First-principles data

MoNb (R-3m) by MACE-MPA-0 (machine-learned potential) (remark: without LO-TO splitting) → ω_max(Γ) 239 1/cm